First-principles data

[DFT (LDA)] hafnium iridium silicide HfIr₆Si₄ (P-6m2, #187), neutral Hf_Ir (11-fold site), supercell size: 33 atoms: density of states within about 0.4 eV of the Fermi level = 0.375 states/eV per atom
[DFT (LDA)] La-Zn-Al compound LaZnAl (P4/nmm, #129), Y_La, 25% Y doping: density of states within about 0.4 eV of the Fermi level = 0.831 states/eV per atom